Calculated properties

Formula, Space group, Case, Functional, Remark, Result
Ga3NPSb, Cm, "(010) surface, 7.5 Å film", MACE-MPA-0 (machine-learned potential), -, surface energy 0.41 J/m²
ZrTiVSe6, No. 8, -, r2SCAN+D3(BJ), -, volume 23.2 Å³ per atom
Cs2KRbSe6, No. 8, -, r2SCAN, -, formation energy -0.98 eV per atom
MgSc2CSn, No. 10, "calcium substituting for magnesium, 1 out of 6", HSE06, -, density of states within about 0.4 eV of the Fermi level 0.092 states/eV per atom
Sc2RuCo, No. 225, "manganese substituting for cobalt, 1 out of 8", PBEsol, -, density of states within about 0.4 eV of the Fermi level 0.651 states/eV per atom; spin polarisation near the Fermi level -7.90 %; net spin moment of the cell 3.453 μB; largest spin moment on one atom 3.265 μB
Pb3SnTe4, No. 166, "selenium substituting for tellurium (next to 3 Pb and 3 Sn), 1 out of 16", r2SCAN, "doubtful: the cells may differ in a second way, such as a distortion that only some of them made, so their differences needn't come from the stated change", calculated widest gap near the Fermi level 0.770 eV; calculated gap between filled and empty levels 0.770 eV
Ti3Rh4Au, No. 166, -, mBEEF, -, density of states within about 0.4 eV of the Fermi level 0.685 states/eV per atom
TaTiPtAl3, No. 186, -, BLYP, -, density of states within about 0.4 eV of the Fermi level 0.742 states/eV per atom; energy of mixing from Ta2PtAl3 and Ti2PtAl3 in the P63/mmc structure 12.96 meV/atom
Nb3Mo2CrC6, No. 12, -, PET-OMat-S (machine-learned potential), -, bulk modulus 277 GPa
Na4AgI5(11-20) slab, No. 166, 6.7 Å thick, r2SCAN-L, doubtful: it includes the strain energy of another functional's geometry, surface energy 0.24 J/m²
SnGe3Se3Te, No. 38, -, PET-OMat-S (machine-learned potential), -, volume 25.8 Å³ per atom
TiNiGeSi(100) slab, No. 31, 5.8 Å thick, r2SCAN, -, surface energy 1.29 J/m²
Ti3W2Zn, No. 123, -, r2SCAN+SOC, -, density of states within about 0.2 eV of the Fermi level 1.127 states/eV per atom
BeTlBr3, C2/m, "(001) surface, 5.4 Å film", HSE06, -, electron affinity 2.53 eV
Th2Al2C3, No. 58, "zirconium substituting for thorium, 1 out of 8", r2SCAN, -, substitution energy 0.49 eV
TiBr2, No. 12, "2D sheet, 4 layers thick", rVV10, -, cleavage energy 0.34 J/m²